Computed values

Within SCAN+rVV10, a (100) slab of MgCo2B2 (I4/mmm, tetragonal) (film 5.1 angstroms in thickness) is found to have a theoretical Eg of 0.00 eV.
Within r2SCAN, Mg2Ni10AsP3 (C2) is found to have a theoretical Eg of 0.00 eV.
A (010) slab of Rh2CuAl8 (C2/m, monoclinic) (film 6.8 angstroms in thickness) was studied in HSE06, where its theoretical Eg equals 0.00 eV.
Within PBEsol, the (010) surface of KCNS (Pbcm) (13.1 Å film) is found to have a theoretical Eg of 4.07 eV.